First-principles data

compound  space group  system  theory  remark  result
Ba5Bi2O2  C2/m  -  PBEsol+D3  doubtful  m_e* 0.17 mₑ
MgAg6Al  P4/mmm  Cd_Al defect, 1 out of 4  DFT (r2SCAN)  -  mean density of states in a window of roughly ±0.4 eV centred on E_F 0.274 states/eV per atom
KGeH3  P21/m  -  PET-OMAD-S (machine-learned potential)  -  modulus of rigidity (Hill average) 7.81 GPa; E_Hill 19.40 GPa; Poisson's ratio (Voigt–Reuss–Hill average) 0.241; polycrystalline longitudinal sound velocity 3.119 km/s; S-wave velocity of the polycrystalline material 1.821 km/s; elastic Debye temperature θ_D 237.8 K
VTaNbC3  I4mm  -  DFT (r2SCAN)  -  formation energy -0.64 eV/atom
In3GaS4  P2/m  Te substituting for S (site 1 of 4), 1 in 16  DFT (r2SCAN)  -  a-axis length 4.869 angstrom; b-axis lattice constant 3.903 angstrom; lattice parameter c 20.86 angstrom; average distance from the impurity site to the 3 nearest atoms 2.816 angstrom; relative change in volume per atom 3.040 %
6R-TaS2  -  Bi_S defect (site 4 of 4), 1 out of 16  rVV10  -  mean density of states in a window of roughly ±0.4 eV centred on E_F 0.552 states/eV per atom
Ba6PN2  C2/m  -  DFT (PBEsol)  doubtful: it relaxed to a cell whose proportions differ from the given one's by over 8%  mean density of states in a window of roughly ±0.2 eV centred on E_F 0.673 states/eV per atom
YCuAl2  C2/m  -  DFT-LDA  -  mean density of states in a window of roughly ±0.4 eV centred on E_F 0.530 states/eV per atom